| Crystal | Space group | Case | Method | Result |
|---|---|---|---|---|
| HfTi4C2N3 | R3m, no. 160 | Zr at the Ti position (ZrTi) (site 3 of 4), 1 in 16 | HISS | DOS within ~0.4 eV of EF 0.255 states/eV per atom |
| GaAl3As4 | I-42m, no. 121 | Hg at the Al position (HgAl) (site 1 of 2), 1 in 12 | SevenNet-l3i5 (machine-learned potential) | energy of substitution 1.39 eV |
| BaCaCdPAs | Cmc21 | (100) surface, 4.4 Å film | hybrid DFT (HSE06) | electron affinity 1.60 eV |
| Ca4MgAu | F-43m, no. 216 | Li at the Mg position (LiMg), 1 in 4 | MACE-MPA-0 (machine-learned potential) | energy of substitution 0.20 eV |